First-principles data

HSE06+BSE run on Na2SrPbI6 (No. 146) finished: binding energy of the lowest direct exciton = 0.702 eV, energy of the lowest bright exciton = 3.544 eV, refractive index at 589 nm with excitons = 2.350
DFT (r2SCAN) run on BaMg2P2 (No. 139) finished: volume = 24 Å³/atom
WC run on ZnRh2 (No. 227) finished: density of states within about 0.2 eV of the Fermi level = 1.136 states/eV per atom
DFT (PBEsol) run on CdSnSe2 (No. 123) finished: volume = 24 Å³/atom
hybrid DFT (HSE06) run on Y2ScInN4 (No. 123), -1.5% biaxial strain in the (001) plane, other dimensions held finished: calculated band gap = 1.0 eV
DFT (PBEsol) run on Al5AsSb4 (No. 160), -2.4% biaxial strain in the (0001) plane, other dimensions held finished: energy relative to the unstrained cell = 14.75 meV/atom, mean in-plane stress, positive in tension = -3.648 GPa
MACE-MPA-0 (machine-learned potential) run on Sc3SnO (No. 221) finished: lowest optical phonon at the zone centre (negative if imaginary) = 154.0 cm⁻¹
DFT (LDA) run on SrGa2Al4 (No. 65) finished: formation energy = -0.2 eV/atom
hybrid DFT (HSE06) run on Rb2CdF2Br2 (I4/mmm) finished: calculated smallest direct gap = 4.674 eV, shear modulus (Hill average) = 10.19 GPa, Young's modulus (Hill average) = 26.00 GPa, elastic constant C11 = 45.00 GPa, elastic constant C12 = 25.40 GPa, elastic constant C13 = 6.39 GPa
hybrid DFT (HSE06) run on Si3Ge3N8 (R-3m) finished: formation energy = -0.5 eV/atom
rigid-ion Morse (force field) run on MgNiO2 (I41/amd), +2% biaxial strain in the (001) plane (remark: not the ground state) finished: energy relative to the unstrained cell = 7.487 meV/atom, mean in-plane stress, positive in tension = 6.072 GPa
r2SCAN+D4 run on Cd2Mg3ZnS2Se4 (P1) finished: hole mass (harmonic mean over directions) = 0.463 m_e, energy of mixing from CdZn2SSe2 and CdMg2SSe2 in the Imm2 structure = 4.804 meV/atom
vdW-DF run on Sr6GeO8 (No. 225) (remark: doubtful: it includes the strain energy of another functional's geometry) finished: formation energy = -2.9 eV/atom
DFT (r2SCAN) run on InVO4 (No. 63), +0.75% biaxial strain in the (100) plane finished: calculated band gap = 3.6 eV
DFT (PBEsol) run on SrMg2SbBi (P3m1) (remark: doubtful) finished: mean electronic relative permittivity = 11.49, long-wavelength refractive index (mean over directions) = 3.390
hybrid DFT (HSE06) run on Ba4PBiO (No. 107) finished: calculated band gap = 1.1 eV
DFT (r2SCAN) run on InGa3P3As (No. 38), +0.5% uniaxial strain along [001] finished: calculated smallest direct gap = 1.298 eV
SevenNet-0 (machine-learned potential) run on Sc2Ti3Ir (No. 166) (remark: doubtful: it relaxed to a cell whose proportions differ from the given one's by over 8%) finished: shear modulus (Hill average) = 18.32 GPa, Young's modulus (Hill average) = 52.37 GPa, elastic constant C11 = 138.2 GPa, elastic constant C12 = 110.6 GPa, elastic constant C13 = 119.3 GPa, elastic constant C33 = 149.1 GPa
PET-OMat-S (machine-learned potential) run on SrLa2Ga3 (No. 123) finished: lowest optical phonon at the zone centre (negative if imaginary) = 54.67 cm⁻¹
PET-MAD-S 1.6 (machine-learned potential) run on Au4PdSn3 (No. 25) (remark: without LO-TO splitting) finished: highest zone-center phonon frequency = 176 cm-1
r2SCAN+D3(BJ) run on Ca4MgZnP2As2 (No. 8) finished: hole mass (harmonic mean over directions) = 0.517 m_e
PET-OMat-S (machine-learned potential) run on CaYS2 (No. 166) (remark: without LO-TO splitting) finished: highest zone-center phonon frequency = 276 cm-1
HSE06+D3 run on GaCl2I (No. 12) finished: lowest optical phonon at the zone centre (negative if imaginary) = 27.96 cm⁻¹
DFT (r2SCAN) run on CSi5 (No. 44) finished: formation energy = 0.1 eV/atom
ωB97X run on HgWO4 (No. 88) finished: calculated smallest direct gap = 8.651 eV
HSE06+D3(BJ) run on TiSTe (No. 166) finished: lowest optical phonon at the zone centre (negative if imaginary) = 33.60 cm⁻¹
revPBE0 run on BaSr2Bi2 (P-3m1) finished: calculated band gap = 1.9 eV
DFT (r2SCAN) run on ScGaAl2N4 (No. 65), +1.5% uniaxial strain along [100] finished: volume = 9 Å³/atom
DFT (LDA) run on CaMgSi (No. 216) finished: hole mass (harmonic mean over directions) = 1.135 m_e
optB88-vdW run on NbRuC (P3m1) finished: density of states within about 0.2 eV of the Fermi level = 0.759 states/eV per atom, mean Fermi velocity = 3.818 10⁵ m/s
hybrid DFT (HSE06) run on VRuCu2 (No. 123) finished: formation energy = 0.0 eV/atom
DFT (r2SCAN) run on Ti2NiAl3 (No. 166) (remark: without LO-TO splitting) finished: highest zone-center phonon frequency = 546 cm-1